- Ba₃GeO (space group Im3̄): r²SCAN+rVV10 net magnetization 0.0 μB per atom
- BiLi₁₂Nb₃O₁₆ (space group R3m): DFT-r2SCAN net magnetization 0.0 μB per atom
- Cu₂Mg₁₀Te₂₄Zn₁₃ (space group Pm): DFT-r2SCAN net magnetization 0.0 μB per atom
- SrY3Si8CN13 (space group P3): DFT-r2SCAN net magnetization 0.0 μB per atom
- C₅LuW₃Zr (space group Pmn2₁): DFT-r2SCAN net magnetization 0.0 μB per atom
- O₁₄P₅Tb (space group P2₁/c): DFT-r2SCAN (remark: 4f moments left out) net magnetization 0.0 μB per atom
- B₈Hg₂Sc₅ (space group R3̄m): DFT-r2SCAN net magnetization 0.0 μB per atom
- Ag₂Ir₄NaSc₅ (space group P4/mmm): DFT-r2SCAN net magnetization 0.0 μB per atom
- Pd₆ZnZr (space group P4/mmm): DFT-r2SCAN net magnetization 0.0 μB per atom
- ThGeSe3 (space group P21/m): r²SCAN+D4 net magnetization 0.0 μB per atom
- N₂O₃Sc₄ (space group Cmcm): DFT-r2SCAN net magnetization 0.0 μB per atom
- IrLi₃Mg₂ (space group R3̄m): DFT-r2SCAN net magnetization 0.0 μB per atom
- BaLaAlSnO6 (space group F-43m): DFT-HSE06 net magnetization 0.0 μB per atom
- Ge₃Ru₂Tm₃ (space group Cmcm): DFT-r2SCAN (remark: 4f moments left out) net magnetization 0.0 μB per atom
- Co13Zn2GeN3 (space group C2/m): DFT-r2SCAN (remark: the magnetic order is undecided) net magnetization 0.8 μB per atom
- BaAl2Si2O8 (space group P4222): DFT-PBEsol net magnetization 0.0 μB per atom